DFT results

## Hf3Rh2CoAl3 [P-62m, hexagonal]
r²SCAN results
computed electronic band gap: 0.00 eV

## Kr [Fm-3m, cubic], under 4 GPa pressure
HISS results
computed electronic band gap: 9.63 eV
measured: Kr (solid) at ambient pressure: band gap 11.6 eV (direct)

## Pb2CdSnTe4 [R-3m, rhombohedral]
HISS results
computed electronic band gap: 0.56 eV

## C3H6CrN2O6 [P2_1/m, monoclinic], (001)-plane biaxial strain: -2.25%
r²SCAN results
computed electronic band gap: 1.54 eV

## Sc5Sb4Se [I4/m], -0.75% uniaxial strain along [100]
LDA results
computed electronic band gap: 0.00 eV

## Cu2Al3 [P-3m1, trigonal], (10-10)-plane biaxial strain: -0.8%
HSE06 results
computed electronic band gap: 0.00 eV

## Ti6In2O [P-3m1], started as P-3m1
HSE06 results
computed electronic band gap: 0.00 eV

## InAl3P2SbAs [Cm], +2% biaxial strain in the (100) plane, other dimensions held
MN12-SX results
computed electronic band gap: 1.18 eV

## SnPt2STe4Se [Cm, monoclinic]
rVV10 results
computed electronic band gap: 0.00 eV

## AgSbS16F6 [C2/c], at 0.5 GPa
r²SCAN+D3(BJ)-ATM results
computed electronic band gap: 2.79 eV

## RbKCuP [P2_1/m, monoclinic]
TPSSh results
computed electronic band gap: 1.79 eV

## V3N [P-6m2, hexagonal], fixed Mn3N cell
PBEsol results
computed electronic band gap: 0.00 eV
measured: unstrained V3N (phase not stated): band gap 0 eV (metallic, no gap)

## V3Ta5 [P4/mmm, tetragonal]
AM05 results
computed electronic band gap: 0.00 eV

## AuCuSO [R3m, rhombohedral]
r²SCAN results
computed electronic band gap: 0.00 eV

## 6R-TaSe2 [R3m], +1% biaxial strain in the (0001) plane, other dimensions held
HSE06+D3(BJ) results
computed electronic band gap: 0.00 eV
measured: unstrained TaSe2 (2H, P63/mmc): band gap 0 eV (a metal, no gap)

## Mo3Au5 [Cmmm, orthorhombic], under 6 GPa pressure
HSE06 results
computed electronic band gap: 0.00 eV